{"compound": "alpha-Al2O3", "space_group": "R-3c", "system": "Mg on Al's site next to a vacancy of Al, charge -1, spin 1/2, about C1 symmetry, nucleus: Al with 6 O at 1.82 to 1.99 Å, 1.92 Å from the atom with the most spin", "method": "DD-PBE0 on HSE06 geometries", "remark": "the ground state is unsure; the isotropic part lacks core polarization", "²⁷Al isotropic hyperfine coupling constant [MHz]": -24.3, "²⁷Al anisotropic hyperfine constant b (A∥ = a + 2b) [MHz]": 1.24}